According to MACE-MPA-0 (machine-learned potential), TiPdAl (P63/mmc) has a compression modulus of 129 GPa. At the SevenNet-l3i5 (machine-learned potential) level, La₂PtO₂ (I4/mmm, #139) shows a second-order elastic constant C11 of 128.2 GPa, a second-order elastic constant C12 of 51.89 GPa, a second-order elastic constant C13 of 38.17 GPa, a second-order elastic constant C33 of 92.57 GPa and a second-order elastic constant C44 of -4.52 GPa. According to CHGNet 0.3.0 (machine-learned potential), NiGaF₆ (R-3, #148) (remark: without LO-TO splitting) has a highest phonon wavenumber at q = 0 (without LO–TO splitting) of 504 cm⁻¹. According to r2SCAN meta-GGA, Pb4SSe3 (P4/mmm) has a D_calc of 7.913 g cm⁻³, a mean nearest-neighbor separation of 3.039 Å, a unit-cell parameter a of 4.330 Å, a unit-cell parameter c of 12.29 Å and an average distance from the Pb site to its 6 nearest neighbors of 3.065 Å. At the r2SCAN meta-GGA level, LiBa₄B₃N₆ (Im-3m, #229) shows a softest optical mode frequency at q = 0 (negative if unstable) of -171.9 cm⁻¹, an average ε∞ of 4.085, a mean long-wavelength refractive index of 2.021 and a birefringence (ne − no) of 0.000. According to PET-OMAD-S (machine-learned potential), GaSc2Al3N6 (P3m1) has an isotropic shear modulus μ (Hill approximation) of 160.0 GPa, a Young's modulus (Voigt–Reuss–Hill average) of 387.9 GPa, a second-order elastic constant C11 of 471.9 GPa, a second-order elastic constant C12 of 119.6 GPa, a second-order elastic constant C13 of 77.08 GPa and a second-order elastic constant C33 of 530.5 GPa. At the DFT (PBEsol) level, Pt₃Au₆ZnHg₂ (Cmm2, #35) (+1% isotropic strain within the (100) plane) shows a softest optical mode frequency at q = 0 (negative if unstable) of 42.15 cm⁻¹. According to r²SCAN+D3(BJ), NbSn₃S₈ (P-3m1, #164) (at a pressure of 1 GPa) has a unit-cell parameter a of 7.281 Å, a unit-cell parameter c of 5.717 Å, a D_calc of 4.463 g cm⁻³, a mean nearest-neighbor separation of 2.517 Å, a shortest S nearest-neighbour distance of 2.485 Å and a longest center-to-vertex distance in the S coordination polyhedron of 2.575 Å. According to r²SCAN+rVV10, Co2P2O7 (C2/m) has a highest spin moment of any atom of 2.678 μB. At the r2SCAN meta-GGA level, ZrWAg (P4/nmm) shows a c-axis resistivity–mean free path product of 16.48 10⁻¹⁶ Ω m². At the PET-OMAD-S (machine-learned potential) level, Ca₂AgAl₇ (P4mm, #99) (remark: without LO-TO splitting) shows a highest phonon wavenumber at q = 0 (without LO–TO splitting) of 390 cm⁻¹. At the evGW0@r²SCAN level, CaGa₂P₂O₇ (R32, #155) (lattice fixed to that of CaGa₂As₂O₇) shows a computed energy gap of 6.0 eV. At the HSE06 hybrid DFT level, Zr₄CN₃ (R-3m, #166) (at a pressure of 9 GPa) shows a softest optical mode frequency at q = 0 (negative if unstable) of 134.4 cm⁻¹. According to MACE-MPA-0 (machine-learned potential), Nb₄N₅ (I4/m, #87) (+0.75% axial strain in the [100] direction) has a softest optical mode frequency at q = 0 (negative if unstable) of 86.93 cm⁻¹. At the DFT-LDA level, Be₂Cd₂ZnHgS₆ (Cm, #8) (shear strain of +1.5% between the [100] and [010] directions) shows a computed minimum direct band gap of 1.133 eV. According to HSE06 hybrid DFT, AlLa₂Y (P4/mmm, #123) (lattice fixed to that of MgLa₂Y) has a softest optical mode frequency at q = 0 (negative if unstable) of -33.87 cm⁻¹. According to DFT-LDA, Sc2SSe2 (R-3m) has a hole conductivity effective mass (directional harmonic mean) of 0.609 m0, an isotropic shear modulus μ (Hill approximation) of 26.01 GPa, a Young's modulus (Voigt–Reuss–Hill average) of 64.57 GPa, a second-order elastic constant C11 of 121.6 GPa and a second-order elastic constant C12 of 28.16 GPa. At the DFT (PBEsol) level, Hf₃ZrTi₂Au₃Cu₃ (Cmm2, #35) (remark: doubtful: it relaxed to a cell whose proportions differ from the given one's by over 8%) shows a formation enthalpy of -0.3 eV per atom. At the r2SCAN meta-GGA level, ScPt6In (P4/mmm) shows a formation enthalpy of -0.8 eV per atom. At the mBEEF level, Cs₄RbCuO₂Te (P4/mmm, #123) shows an electron band mass of 0.60 m0. According to HSE06 hybrid DFT, InAl₃N₂Sb₂ (R3m, #160) has a volume per atom of 20 Å³ per atom. At the DFT (PBEsol) level, MoCuFeAl (P4mm) shows a D(E) averaged from about 0.2 eV below to about 0.2 eV above EF of 0.651 states/eV per atom and a mean magnitude of the group velocity on the Fermi surface of 3.124 10⁵ m/s. At the DFT (PBEsol) level, CsIrS2 (R-3m) shows a second-order elastic constant C13 of 43.22 GPa, a second-order elastic constant C33 of 99.77 GPa, a second-order elastic constant C44 of 40.14 GPa, a Voigt-Reuss-Hill Poisson ratio ν_VRH of 0.257, a polycrystalline P-wave velocity of 4.299 km/s and a transverse sound velocity vt of the polycrystalline aggregate of 2.458 km/s. At the r2SCAN meta-GGA level, Al₂SSe₂ (Cm, #8) shows a softest optical mode frequency at q = 0 (negative if unstable) of 61.39 cm⁻¹, a lattice thermal conductivity at 300 K, averaged over x, y and z of 12.21 W/mK and an isotropic average of the lattice thermal conductivity tensor at 300 K in the absence of isotopic disorder of 12.94 W/mK.